Calculated properties

According to r²SCAN+rVV10, the (101) face of Ni2Rh4Ti2B (I4/mmm) (13.2 Å film) has a surface energy of 2.71 J m-2.
At the r²SCAN+D4 level, a two-dimensional (2D) nanosheet of ordered In0.75Ga0.25Se0.75S0.25 (Pm) (2 layers) (remark: doubtful) shows an IP of 5.80 eV.